Calculated properties

Mo(acac)3* → Mo(CH3C(O)CC(CH3)O)(acac)2* + H* on Mo(110), acac: acetylacetonate; harmonic transition-state theory on RPBE//rev-vdW-DF2; log₁₀ of the forward rate constant k_f (s⁻¹) at 200 °C 8.0; log₁₀ of the forward rate constant k_f (s⁻¹) at 300 °C 9.0; log₁₀ of the forward rate constant k_f (s⁻¹) at 400 °C 9.7; common logarithm of the rate constant of the back reaction in s⁻¹ per site, at 300 °C and unit coverages 8.1; log10 of the reaction probability per incident gas molecule at 300 °C 0.0
the reaction H2* → 2 H* on Ru(0001) precovered with 11.8 O per nm², 1.02 nm² cell; harmonic transition-state theory on optB88-vdW//rev-vdW-DF2 (remark: the same calculation in rev-vdW-DF2 missed its lab check on clean surfaces' barriers; a stray imaginary mode, so a lower structure may lie near); log₁₀ of the forward rate constant k_f (s⁻¹) at 200 °C 6.0; log₁₀ of the forward rate constant k_f (s⁻¹) at 300 °C 6.6; log₁₀ of the forward rate constant k_f (s⁻¹) at 400 °C 7.1